* scheelite-type OsRbO4: r2SCAN shifted to the HSE06 gap refractive index in the long-wavelength limit 1.88, electronic contribution to the dielectric constant 3.52, index of refraction at 589 nm 1.89, long-wavelength birefringence 0.062, optical anisotropy Δn (589 nm) 0.074, optical absorption edge at 1 μm⁻¹ (direct transitions only) 1.94 eV
* Ba3GaAlGe2 in Imm2: r2SCAN absolute value of the nuclear quadrupole coupling constant of aluminum 3.12 MHz, highest ν_NQR(Al) 0.877 MHz
* SrSn3S4 in Pm: r2SCAN+rVV10 energy separation ΔE to the next valence band 0.41 eV
* tetragonal Cu5Pd4Fe in No. 123: r2SCAN ⟨q_Bader⟩(Fe) 0.51 e, ⟨q_Bader⟩(Pd) -0.30 e, ⟨q_Bader⟩(Cu) 0.14 e
* monoclinic BeNa2PH in No. 11: r2SCAN energy separation ΔE to the next valence band 0.24 eV
* tetragonal PdNi4La2P3 in No. 115: r2SCAN average Bader volume per La atom 19.2 Å3, average Bader volume per Ni atom 12.4 Å3, average Bader volume per Pd atom 16.9 Å3, average Bader volume per P atom 17.5 Å3
* rhombohedral Pb2Pd3S2 in No. 166: r2SCAN average Bader volume per Pd atom 18.0 Å3, average Bader volume per Pb atom 23.6 Å3, average Bader volume per S atom 22.2 Å3
* Zr6MoZn5 in Cmmm: r2SCAN unscreened plasma energy of the conduction electrons 2.54 eV, lowest principal unscreened plasma frequency 1.94 eV, lowest bulk plasmon energy 15.75 eV, percentage of solar radiation absorbed by an opaque slab 45 %, visible light transmittance of a 10 nm film 17 %, width of the hyperbolic frequency range 0.00 eV
* Y2ZnMnO6 in P21/c: r2SCAN+U Y-site Vzz -7.55 ×10²¹ V/m², Y-site field-gradient asymmetry parameter 0.35, Zn-site Vzz -1.66 ×10²¹ V/m², Zn-site field-gradient asymmetry parameter 0.77, absolute value of the nuclear quadrupole coupling constant of zinc 4.89 MHz, highest ν_NQR(Zn) 1.34 MHz
* hexagonal RhLa2Ca in No. 194: r2SCAN absolute value of the nuclear quadrupole coupling constant of lanthanum 8.37 MHz, highest ν_NQR(La) 1.79 MHz, Rh-site Vzz -1.06 ×10²¹ V/m², Rh-site field-gradient asymmetry parameter 0.00
* orthorhombic NiHf3 in No. 63: r2SCAN ε2^inter(0.5 eV) 67, ε2^inter(0.75 eV) 57, ε2^inter(1 eV) 43, ε2^inter(1.25 eV) 34, ε2^inter(1.5 eV) 30, ε2^inter(2 eV) 19
* Cs2Ca2US6 in C2/m: r2SCAN+rVV10 average Bader volume per Cs atom 37.4 Å3, average Bader volume per Ca atom 13.5 Å3, average Bader volume per U atom 17.3 Å3, average Bader volume per S atom 33.9 Å3
* ScHfB4 in Immm: r2SCAN width of the hyperbolic frequency range 0.00 eV, ⟨ε2^inter⟩ (800–2500 nm) 9.3
* Mg2TaNbN4 in P2/m: r2SCAN width of the hyperbolic frequency range 0.87 eV, ⟨ε2^inter⟩ (800–2500 nm) 0.78
* Mg2Rh3Ga in P-3m1: r2SCAN N(EF) 0.35 per eV per atom
* Ca4ReN5 in I4: r2SCAN energy separation ΔE to the next valence band 0.00 eV